DFT results

## Ag2B2Se3S in C2, No. 5
r²SCAN results
second-order elastic constant C11: 93.7 GPa
second-order elastic constant C12: 60.3 GPa
second-order elastic constant C13: 63.1 GPa
second-order elastic constant C22: 132 GPa
second-order elastic constant C23: 73.7 GPa
second-order elastic constant C33: 131 GPa

## Sc2GaS in Cmcm, No. 63
r²SCAN results
second-order elastic constant C11: 139 GPa
second-order elastic constant C12: 47.2 GPa
second-order elastic constant C13: 77.9 GPa
second-order elastic constant C22: 233 GPa
second-order elastic constant C23: 36.7 GPa
second-order elastic constant C33: 154 GPa

## C22H20N2O3 in P1, No. 1
r²SCAN+rVV10 results
second-order elastic constant C24: -2.5 GPa
second-order elastic constant C25: 1.3 GPa
second-order elastic constant C26: 1.3 GPa
second-order elastic constant C34: 2.1 GPa
second-order elastic constant C35: -1.3 GPa
second-order elastic constant C36: 1.9 GPa

## BaCaMnS3 in Pnma, No. 62
r²SCAN results
second-order elastic constant C44: 18.0 GPa
second-order elastic constant C55: 34.0 GPa
second-order elastic constant C66: 16.6 GPa

## ScSe in P63/mmc, No. 194
r²SCAN results
second-order elastic constant C11: 133 GPa
second-order elastic constant C12: 61.8 GPa
second-order elastic constant C13: 66.7 GPa
second-order elastic constant C33: 149 GPa
second-order elastic constant C44: 75.9 GPa

## AgAsSe in Pnma
r²SCAN+rVV10 results
second-order elastic constant C44: 17.3 GPa
second-order elastic constant C55: 17.6 GPa
second-order elastic constant C66: 0.3 GPa

## GeIr2Se5 in P2/m, No. 10
r²SCAN+rVV10 results
second-order elastic constant C44: 15.4 GPa
second-order elastic constant C55: 24.3 GPa
second-order elastic constant C66: 52.5 GPa
second-order elastic constant C15: 1.2 GPa
second-order elastic constant C25: 7.0 GPa
second-order elastic constant C35: -0.2 GPa

## Cu10Te4S13 in Cm, No. 8
r²SCAN results
second-order elastic constant C44: 13.3 GPa
second-order elastic constant C55: 28.9 GPa
second-order elastic constant C66: 28.7 GPa
second-order elastic constant C15: 0.5 GPa
second-order elastic constant C25: 5.7 GPa
second-order elastic constant C35: 0.1 GPa